1. MgSr/a-Al2O3: DFT-r2SCAN (remark: a learned potential made the glass; this method failed a lab check: effective work function on HfO₂) EWF 3.27 eV
2. monolayer MgPSe3 stacked on monolayer WSe2: r2SCAN+rVV10 Eb 14.5 meV/Å², interlayer distance d 3.57 Å, interface dipole barrier -0.0459 eV